First-principles data

The O 1s XPS peak of Pb4Zr3TiO12 (I4mm, No. 107) (reference: IrO2, in space group 136) was studied in DFT-r2SCAN, where its binding energy from the valence band top equals 527.93 eV, its binding energy shift equals -2.07 eV, its initial state part of the shift equals -3.11 eV and its screening part of the shift equals 1.03 eV.
Within r2SCAN+rVV10, SrCaMgSbAs (Cmc21, No. 36) (at 600 K) is found to have a frequency below which heat is carried (50%) of 44 cm-1 and a frequency below which heat is carried (90%) of 99 cm-1.
ErZnAsO (P4/nmm, No. 129) was studied in DFT-r2SCAN, where its vibrational free energy (50 K) equals 39 meV/atom, its vibrational free energy (100 K) equals 35 meV/atom, its vibrational free energy (200 K) equals 17 meV/atom, its vibrational free energy (298 K) equals -11 meV/atom, its vibrational free energy (600 K) equals -138 meV/atom and its vibrational free energy (1000 K) equals -364 meV/atom.
Hole transport in CaBi2PdO6 (R3, No. 146) was studied in r2SCAN + spin-orbit coupling (remark: The undoped crystal's own electrons and holes change the coefficient by 10 μV/K or more up to 10¹⁸ per cm³ at 900 K, and the second set's often at heavier doping and lower temperature too. Those values hang on the gap, and on giving electrons and holes the same relaxation time. r2SCAN usually makes a gap too narrow. HSE06 gives these bands a gap of 2.23 eV), where its highest power factor over relaxation time (300 K) equals 7.1 ×10¹⁰ W/(m K² s), its highest power factor over relaxation time (600 K) equals 15 ×10¹⁰ W/(m K² s) and its highest power factor over relaxation time (900 K) equals 19 ×10¹⁰ W/(m K² s).
Hole transport in Ba2InTaO6 (Fm-3m, No. 225) was studied in r2SCAN + spin-orbit coupling, where its Seebeck coefficient at 900 K (doping 1e+18 per cm³) equals 868 μV/K, its Seebeck coefficient at 900 K (doping 1e+19 per cm³) equals 670 μV/K, its Seebeck coefficient at 900 K (doping 1e+20 per cm³) equals 472 μV/K and its Seebeck coefficient at 900 K (doping 1e+21 per cm³) equals 275 μV/K.
Within r2SCAN+rVV10, Cu2ZnGeTe3S (Cm, No. 8) (at 300 K) is found to have a lattice thermal conductivity within one 100 nm grain (a) of 3.7 W/(m K), a lattice thermal conductivity within one 100 nm grain (b) of 3.6 W/(m K) and a lattice thermal conductivity within one 100 nm grain (c) of 3.1 W/(m K).
Within DFT-r2SCAN, the As 3d XPS peak of Fe8As (I4/mmm, No. 139) (reference: arsenic, in space group 166) is found to have a binding energy from the Fermi level of 41.38 eV, a binding energy shift of -0.32 eV, an initial state part of the shift of -0.10 eV and a screening part of the shift of -0.22 eV.
BaMo2O2(P2O7)2 (P21/c, No. 14) was studied in r2SCAN+U, where its energy of formation equals -2.49 eV/atom.
SrCuCrS3 (P21/m, No. 11) was studied in DFT-r2SCAN, where its rms displacement along one axis at 0 K (Sr) equals 0.044 Å, its rms displacement along one axis at 0 K (Cu) equals 0.050 Å, its rms displacement along one axis at 0 K (Cr) equals 0.042 Å and its rms displacement along one axis at 0 K (S) equals 0.050 Å.
Within DFT-r2SCAN, NaBa3RuO6 (R-3c) (at 300 K) is found to have a cubic forces at classical thermal displacements percent of harmonic of 18, a four phonon percent of heat carrying phonons scattering of 4 and a tunnelling percent of conductivity of 6.
Within DFT-r2SCAN, B1 YP is found to have a plasma energy of 1.7 eV, a root mean square Fermi speed of 0.59 ×10⁶ m/s, a states of both spins at Fermi level of 0.07 per eV per atom, an electron phonon coupling lambda of 0.10, a transport electron phonon coupling of 0.10 and a phonon energy below which half of the transport coupling lies of 30 meV.
Within DFT-r2SCAN, Ba2CaC6O6N6 (R-3, No. 148) (at 600 K) is found to have a cubic forces at classical thermal displacements percent of harmonic of 16, a four phonon percent of heat carrying phonons scattering of 19 and a tunnelling percent of conductivity of 30.
Mn6SbO12 (R-3, No. 148) (at 600 K) was studied in r2SCAN+U, where its frequency below which heat is carried (50%) equals 63 cm-1 and its frequency below which heat is carried (90%) equals 214 cm-1.
CsErSiS4 (P212121, No. 19) (at 600 K) was studied in r2SCAN+rVV10, where its median speed (heat carriers along the best direction) equals 1.2 km/s and its median lifetime (heat carriers along the best direction) equals 3.3 ps.
Within DFT-r2SCAN, fluorite-type ScH2 (Fm-3m, No. 225) is found to have a computed band gap of 0.00 eV.
Within r2SCAN+rVV10, NaLaSe2 (R-3m, No. 166) (at 300 K) is found to have a lattice thermal conductivity of 3.4 W/(m K), an isotopically pure lattice thermal conductivity of 3.4 W/(m K), a lattice thermal conductivity in 100 nm grains of 2.7 W/(m K), a lattice thermal diffusivity of 2.4 mm²/s, an isochoric heat capacity of 1.43 MJ/(m³ K) and a heat capacity weighted anharmonic linewidth percent of frequency of 2.0.
Within r2SCAN + spin-orbit coupling, n-type carriers in CsBr3 (Pnma, No. 62) (remark: The electrons are so heavy that they may hop rather than move in bands, which the calculation assumes) is found to have a Seebeck coefficient at 600 K (doping 1e+18 per cm³) of -795 μV/K, a Seebeck coefficient at 600 K (doping 1e+19 per cm³) of -597 μV/K, a Seebeck coefficient at 600 K (doping 1e+20 per cm³) of -398 μV/K and a Seebeck coefficient at 600 K (doping 1e+21 per cm³) of -196 μV/K.
N-type carriers in SrLu2O4 (Pnma, No. 62) was studied in HSE06 + spin-orbit coupling, where its highest power factor over relaxation time (300 K) equals 3.8 ×10¹⁰ W/(m K² s), its highest power factor over relaxation time (600 K) equals 11 ×10¹⁰ W/(m K² s) and its highest power factor over relaxation time (900 K) equals 19 ×10¹⁰ W/(m K² s).
K2SiAs2 (Ibam, No. 72) (at 300 K) was studied in r2SCAN+rVV10, where its lattice thermal conductivity (a) equals 1.3 W/(m K), its lattice thermal conductivity (b) equals 0.98 W/(m K) and its lattice thermal conductivity (c) equals 3.0 W/(m K).
Within r2SCAN and r2SCAN+rVV10, Mg2TeSe (Cm) (remark: signs depend on the cell's orientation) is found to have an electrons' part of the Pockels coefficient (r23) of 1.03 pm/V, an electrons' part of the Pockels coefficient (r42) of 1.03 pm/V, an electrons' part of the Pockels coefficient (r11) of -1.18 pm/V, an electrons' part of the Pockels coefficient (r31) of 0.69 pm/V, an electrons' part of the Pockels coefficient (r53) of 0.69 pm/V and an electrons' part of the Pockels coefficient (r21) of 0.48 pm/V.
Within DFT-r2SCAN, B6C (R-3m) (at 600 K) is found to have a cubic forces at classical thermal displacements percent of harmonic of 18, a four phonon percent of heat carrying phonons scattering of 4 and a tunnelling percent of conductivity of 2.
Zr5Sn3B (P63/mcm, No. 193) was studied in DFT-r2SCAN, where its vibrational free energy (50 K) equals 34 meV/atom, its vibrational free energy (100 K) equals 31 meV/atom, its vibrational free energy (200 K) equals 13 meV/atom, its vibrational free energy (298 K) equals -15 meV/atom, its vibrational free energy (600 K) equals -144 meV/atom and its vibrational free energy (1000 K) equals -375 meV/atom.
Mg30MnFeO32 (Pmmm, No. 47) was studied in r2SCAN+U, where its rms displacement at 298 K (Mg, a) equals 0.063 Å, its rms displacement at 298 K (Mg, b) equals 0.063 Å, its rms displacement at 298 K (Mg, c) equals 0.063 Å, its rms displacement at 298 K (Mn, a) equals 0.061 Å, its rms displacement at 298 K (Mn, b) equals 0.063 Å and its rms displacement at 298 K (Mn, c) equals 0.062 Å.
MgMnGa2O6 (R3, No. 146) (at 600 K) was studied in r2SCAN+U, where its cubic forces at classical thermal displacements percent of harmonic equals 19, its four phonon percent of heat carrying phonons scattering equals 8 and its tunnelling percent of conductivity equals 11.
Within DFT-r2SCAN, Sr2PtSbO6 (C2/m, No. 12) (at 600 K) is found to have a frequency below which heat is carried in 100 nm grains (50%) of 69 cm-1 and a frequency below which heat is carried in 100 nm grains (90%) of 328 cm-1.
Within DFT-r2SCAN, K3Na2LiTeO6 (Cc, No. 9) is found to have a refractive indices for light polarised (at θ = 38° from z and φ = 180° from x) of 1.654, a refractive indices for light polarised (at θ = 52° from z and φ = 0° from x) of 1.674 and a refractive indices for light polarised (along b) of 1.687.
Within r2SCAN + spin-orbit coupling, hole transport in Hg2Cd3SeS4 (I-4m2, No. 119) (remark: The undoped crystal's own electrons and holes change the coefficient by 10 μV/K or more up to 10¹⁸ per cm³ at 600 K and up to 10¹⁹ at 900 K, and the second set's often at heavier doping and lower temperature too. Those values, of which some even have their sign reversed, hang on the gap, and on giving electrons and holes the same relaxation time. r2SCAN usually makes a gap too narrow. HSE06 gives these bands a gap of 0.99 eV) is found to have a Seebeck coefficient at 900 K (doping 1e+18 per cm³) of -159 μV/K, a Seebeck coefficient at 900 K (doping 1e+19 per cm³) of 353 μV/K, a Seebeck coefficient at 900 K (doping 1e+20 per cm³) of 308 μV/K and a Seebeck coefficient at 900 K (doping 1e+21 per cm³) of 123 μV/K.
YTiO3F (C2/m, No. 12) (at 600 K) was studied in DFT-r2SCAN, where its median free path (heat carriers) equals 8.6 nm, its median speed (heat carriers) equals 2.8 km/s and its median lifetime (heat carriers) equals 2.4 ps.
Within DFT-r2SCAN, Zn3Al2SeS5 (R3, No. 146) (at 600 K) is found to have a frequency below which heat is carried in 100 nm grains (50%) of 52 cm-1 and a frequency below which heat is carried in 100 nm grains (90%) of 119 cm-1.
caoxite (CaC2O4·3H2O) was studied in r2SCAN+rVV10, where its mean on site force constant (Ca) equals 141 N/m, its mean on site force constant (H) equals 262 N/m, its mean on site force constant (C) equals 884 N/m and its mean on site force constant (O) equals 481 N/m.
N-type carriers in Sr2SnBiP (P21/m, No. 11) was studied in r2SCAN + spin-orbit coupling (remark: The undoped crystal's own electrons and holes change the coefficient by 10 μV/K or more up to 10¹⁸ per cm³ at 600 K and up to 10¹⁹ at 900 K, and the second set's often at heavier doping and lower temperature too. Those values hang on the gap, and on giving electrons and holes the same relaxation time. r2SCAN usually makes a gap too narrow. HSE06 gives these bands a gap of 0.40 eV), where its Seebeck coefficient at 300 K (doping 1e+18 per cm³) equals -307 μV/K, its Seebeck coefficient at 300 K (doping 1e+19 per cm³) equals -132 μV/K and its Seebeck coefficient at 300 K (doping 1e+20 per cm³) equals -36 μV/K.
HoSI (Pmmn, No. 59) was studied in r2SCAN+rVV10, where its rms displacement at 298 K (Ho, a) equals 0.093 Å, its rms displacement at 298 K (Ho, b) equals 0.086 Å, its rms displacement at 298 K (Ho, c) equals 0.132 Å, its rms displacement at 298 K (S, a) equals 0.101 Å, its rms displacement at 298 K (S, b) equals 0.079 Å and its rms displacement at 298 K (S, c) equals 0.135 Å.